Computed values

Ca3Pt4Si2 (C2/m) by hybrid DFT (HSE06) -> DOS near EF (about ±0.2 eV) 0.402 states/eV per atom
Ta₂Si (No. 140), Fe_Si center, 1 out of 8 by DFT (r2SCAN) -> ΔE_sub 1.18 eV
Al₂Ni₃Co₃Nb₄ (No. 6) by DFT-PBEsol (remark: doubtful: the cell and its end members may not have kept one structure) -> alloy formation enthalpy from the P63/mmc parent compounds Nb₂Co₃Al and Nb₂Ni₃Al -7.304 meV per atom
chalcopyrite ZnGeN₂, Oᵢ[0] center, 32-atom supercell, referenced to the pure elements by PBEsol+D3 (remark: doubtful: it includes the strain energy of another functional's geometry) -> E_f 1.67 eV